First-principles data

Calculations on Ag2GeSiSe4 (space group Fmm2) with r²SCAN yield a density ρ of 5.272 g/cm³, a mean nearest-neighbor separation of 2.414 Å, an a of 7.482 Å, a length of lattice vector b of 9.207 Å, a c of 11.57 Å and a mean Se-site bond distance (CN = 4) of 2.582 Å.
With HSE06, we obtain for Rb5NaSOTe (space group P4mm) a density ρ of 2.721 g/cm³, a mean nearest-neighbor separation of 2.833 Å, an a of 5.853 Å, a c of 11.15 Å, an average nearest-neighbor distance for oxygen atoms of 2.146 Å and an average nearest-neighbor distance for sulfur atoms of 2.569 Å.
Calculations on the La-Y-Pt-Cu compound LaYPtCu (space group Amm2) with r²SCAN yield a density ρ of 8.582 g/cm³, a mean nearest-neighbor separation of 2.880 Å, an a of 4.513 Å, a length of lattice vector b of 3.900 Å, a c of 10.70 Å and a mean Cu-site bond distance (CN = 9) of 2.986 Å.
With r²SCAN, we obtain for Cs2Sr2BiAs (space group P4mm) a density ρ of 4.363 g/cm³, a mean nearest-neighbor separation of 3.412 Å, an a of 5.623 Å, a c of 8.726 Å and a mean Bi-site bond distance (CN = 4) of 3.369 Å.
Calculations on Co2Al2Ge (cobalt aluminum germanide) (space group P-3m1) with r²SCAN yield a density ρ of 6.140 g/cm³, a mean nearest-neighbor separation of 2.409 Å, an a of 3.944 Å, a c of 4.906 Å and a mean Al-site bond distance (CN = 11) of 2.644 Å.
With HSE06, we obtain for Ca8N2Bi2TeSe (space group Amm2) a density ρ of 4.448 g/cm³, a mean nearest-neighbor separation of 2.642 Å, an a of 6.768 Å, a length of lattice vector b of 6.752 Å, a c of 15.90 Å and a mean Bi-site bond distance (CN = 9) of 3.334 Å.
Calculations on Sc3AlO (scandium aluminum oxide) (space group Pm-3m) with r²SCAN yield a density ρ of 3.536 g/cm³, a mean nearest-neighbor separation of 2.367 Å, an a of 4.371 Å and a mean Al-site bond distance (CN = 12) of 3.091 Å.
With r2SCAN+D3(BJ), we obtain for tungsten(VI) oxytetrachloride (space group P-1) a density ρ of 3.926 g/cm³, a mean nearest-neighbor separation of 2.090 Å, an a of 6.149 Å, a length of lattice vector b of 6.970 Å, a c of 7.308 Å and a mean radius of the first coordination shell around the oxygen site of 1.672 Å. As measured, WOCl4 (tetragonal, I4) has a density of 3.95 g/cm³.
With r²SCAN, we obtain for the Sr-Hg-In compound SrHg2In2 (space group I4/mmm) a density ρ of 8.782 g/cm³, a mean nearest-neighbor separation of 2.994 Å, an a of 4.589 Å, a c of 12.90 Å and a mean In-site bond distance (CN = 4) of 2.937 Å.
Calculations on Pd4Ge (space group Cmmm) with r²SCAN yield a density ρ of 10.47 g/cm³, a mean nearest-neighbor separation of 2.477 Å, an a of 4.032 Å, a length of lattice vector b of 9.985 Å, a c of 3.925 Å and a mean Ge-site bond distance (CN = 8) of 2.480 Å.
With r²SCAN, we obtain for Ti2AuC (titanium gold carbide) (space group R3m) a density ρ of 9.121 g/cm³, a mean nearest-neighbor separation of 2.298 Å, an a of 3.060 Å, a c of 20.53 Å and a mean Ti-site bond distance (CN = 3) of 2.110 Å.
With r²SCAN, we obtain for Ga5N2PAs2 (space group R3m) a density ρ of 5.308 g/cm³, a mean nearest-neighbor separation of 2.158 Å, an a of 3.660 Å, a c of 45.10 Å and a mean radius of the first coordination shell around the gallium site of 2.233 Å.
With HSE06, we obtain for Li2TlAsO4 (space group I-42m) a density ρ of 5.491 g/cm³, a mean nearest-neighbor separation of 1.929 Å, an a of 5.368 Å, a c of 7.497 Å and a mean radius of the first coordination shell around the oxygen site of 1.696 Å.
With HSE06, we obtain for Hg3NCl3 (space group Pm) a density ρ of 6.702 g/cm³, a mean nearest-neighbor separation of 2.349 Å, an a of 6.519 Å, a length of lattice vector b of 4.031 Å, a c of 6.810 Å and a β angle of the conventional unit cell of 90.82 degrees.
With PBEsol, we obtain for ErScO2 (erbium scandium oxide) (space group R-3m) a density ρ of 6.252 g/cm³, a mean nearest-neighbor separation of 2.054 Å, an a of 3.504 Å, a c of 18.30 Å and a mean Er-site bond distance (CN = 6) of 2.291 Å.
Calculations on the La-Pd compound La2Pd3 (space group Immm) with PBEsol yield a density ρ of 9.131 g/cm³, a mean nearest-neighbor separation of 2.794 Å, an a of 4.789 Å, a length of lattice vector b of 5.470 Å, a c of 8.290 Å and a mean La-site bond distance (CN = 15) of 3.338 Å.
With r²SCAN, we obtain for ordered Zr0.75Hf0.25Al2 (space group P3m1) a density ρ of 5.295 g/cm³, a mean nearest-neighbor separation of 2.761 Å, an a of 5.266 Å, a c of 8.722 Å and a mean Zr-site bond distance (CN = 16) of 3.135 Å.
Calculations on the Zr-Re-Rh compound Zr2ReRh (space group P4/mmm) with r²SCAN yield a density ρ of 11.06 g/cm³, a mean nearest-neighbor separation of 2.836 Å, an a of 3.296 Å, a c of 6.517 Å and a mean Re-site bond distance (CN = 8) of 2.828 Å.
With PBEsol, we obtain for wurtzite cadmium selenide (space group P63mc) a density ρ of 5.624 g/cm³, a mean nearest-neighbor separation of 2.636 Å, an a of 4.309 Å, a c of 7.030 Å and a minimum pair distance r_min around Cd sites of 2.636 Å. In the lab, CdSe (P63mc) shows a density of 5.66 g/cm³ and a = 6.05 Å.
With r²SCAN, we obtain for the Ba-Cd-Cu compound Ba2CdCu (space group R3m) a density ρ of 4.525 g/cm³, a mean nearest-neighbor separation of 3.106 Å, an a of 4.725 Å, a c of 25.66 Å and a mean Cd-site bond distance (CN = 3) of 2.728 Å.
Calculations on Zr2AgIn (space group Pmmm) with r²SCAN yield a density ρ of 8.067 g/cm³, a mean nearest-neighbor separation of 2.948 Å, an a of 3.245 Å, a length of lattice vector b of 4.326 Å, a c of 5.941 Å and a mean Ag-site bond distance (CN = 12) of 3.085 Å.
Calculations on ordered Cs0.5Rb0.5Se (space group Pmc21) with r²SCAN yield a density ρ of 4.283 g/cm³, a mean nearest-neighbor separation of 2.970 Å, an a of 4.631 Å, a length of lattice vector b of 5.872 Å, a c of 10.73 Å and a mean radius of the first coordination shell around the selenium site of 2.422 Å.
With r²SCAN, we obtain for the Mg-Cu-Ag compound Mg4CuAg2 (space group R-3m) a density ρ of 4.705 g/cm³, a mean nearest-neighbor separation of 2.746 Å, an a of 4.577 Å, a c of 21.97 Å and a mean Cu-site bond distance (CN = 14) of 2.961 Å.
Calculations on In4Al3P4As3 (space group R3m) with r²SCAN yield a density ρ of 4.307 g/cm³, a mean nearest-neighbor separation of 2.461 Å, an a of 4.105 Å, a c of 70.46 Å and a mean As-site bond distance (CN = 4) of 2.534 Å.